DFT results

Q: What does r²SCAN+rVV10 give for Ta2Fe3Ga(10-10) surface (P6_3/mmc) (12.5 Å thick film) (remark: doubtful: it includes the strain energy of another functional's geometry)?
A: The surface energy is 3.31 J/m2.

Q: What does HSEsol+SOC give for Sc3Ta2NbC6(010) surface (C2/m) (9.5 Å thick film) (remark: doubtful: it includes the strain energy of another functional's geometry)?
A: The surface energy is 3.42 J/m2.

Q: What does GGA-PBEsol give for IrB3(11-20) surface (P6_3/mmc) (4.4 Å thick film)?
A: The surface energy is 2.31 J/m2.

Task: estimate the r²SCAN+D3(BJ)-ATM result for Ca4Zn3In(100) surface (I4/mmm) (10.4 Å thick film).
Answer: surface energy 0.83 J/m2

Q: What does GGA-PBEsol give for V5Sb4(110) surface (I4/m) (13.8 Å thick film)?
A: The surface energy is 0.70 J/m2.

Task: estimate the SevenNet-0 (machine-learned potential) result for hexagonal NbSi2(11-20) surface (4.0 Å thick film).
Answer: surface energy 1.61 J/m2

Q: What does r2SCAN meta-GGA give for MoPt3(110) surface (Pmmm) (4.5 Å thick film)?
A: The surface energy is 1.83 J/m2.

Task: estimate the GGA-PBEsol result for Ba4Mg3(101) surface (I4/mmm) (12.5 Å thick film).
Answer: surface energy 0.54 J/m2

Task: estimate the MACE-MPA-0 (machine-learned potential) result for SrAu2Sn2(010) surface (P2_1/m) (4.6 Å thick film).
Answer: surface energy 0.48 J/m2

Task: estimate the PET-OMat-S (machine-learned potential) result for KGdPdO3(100) surface (C2/m) (12.5 Å thick film).
Answer: surface energy 0.58 J/m2

In experiments on Ti (P63/mmc), the mean surface energy is 1.7 J/m².
Q: What does r2SCAN meta-GGA give for ω-Ti(10-11) surface (11.4 Å thick film)?
A: The surface energy is 2.21 J/m2.

Q: What does MACE-MPA-0 (machine-learned potential) give for the (010) surface of Sc2TiRu3Si3 (Amm2) (17.4 Å film)?
A: The surface energy is 2.05 J/m2.

Q: What does PBEsol+SOC give for UIr2Si2(100) surface (P4/nmm) (8.1 Å thick film) (remark: not the ground state)?
A: The surface energy is 2.09 J/m2.

Task: estimate the r²SCAN-L result for HgZn2Te3(010) surface (Cc) (19.8 Å thick film) (remark: doubtful: it includes the strain energy of another functional's geometry).
Answer: surface energy 0.21 J/m2

Q: What does DFT-LDA give for In2Sn7(10-10) surface (P-31m) (9.9 Å thick film) (remark: doubtful: it includes the strain energy of another functional's geometry)?
A: The surface energy is 0.53 J/m2.

Task: estimate the HSEsol result for SrMgGe3(001) surface (Cmcm) (6.1 Å thick film) (remark: doubtful: it includes the strain energy of another functional's geometry).
Answer: surface energy 0.77 J/m2

Q: What does GGA-PBEsol give for Ag2CuIn4(100) surface (C2/m) (11.9 Å thick film)?
A: The surface energy is 0.89 J/m2.

Task: estimate the PET-OMAD-S (machine-learned potential) result for Ag3PTe4(100) surface (Pmn2_1) (8.7 Å thick film).
Answer: surface energy 0.20 J/m2

Task: estimate the r²SCAN+D3(BJ)+SOC result for the (0001) surface of hexagonal LaH3O3 (P63/m) (7.6 Å film).
Answer: surface energy 0.80 J/m2

Q: What does r2SCAN meta-GGA give for Li2PbO3(010) surface (C2/c) (13.9 Å thick film)?
A: The surface energy is 1.48 J/m2.

Task: estimate the r2SCAN meta-GGA result for SrHgPb(11-20) surface (P6_3mc) (5.0 Å thick film).
Answer: surface energy 0.66 J/m2

Task: estimate the r2SCAN meta-GGA result for W4Pt5Cu(110) surface (P4/mmm) (7.7 Å thick film).
Answer: surface energy 2.67 J/m2

Task: estimate the GGA-PBEsol result for InTiF5(010) surface (Imm2) (4.5 Å thick film).
Answer: surface energy 0.15 J/m2

Task: estimate the r2SCAN meta-GGA result for the (001) surface of Au6Ag5Ge (Immm) (6.1 Å film).
Answer: surface energy 1.05 J/m2